DFT results

Calculations on a surface Mo atom (bonded to 10 Mo, and to 3 C of the adsorbate; 0.2 Å above the adsorbate-free surface's top heavy atom) beside the adsorbed product of the step Pt(MeCp)Me3 → Pt(MeCp)Me2* + Me* on clean (110) surface of molybdenum (coverage 0.89 per nm²) with r2SCAN on r2SCAN+rVV10 geometries (remark: the product may have lower forms) yield a Bader charge of Mo (ground state) of 0.40 e and a Bader charge of Mo (with the core hole, counting its charge) of -0.08 e.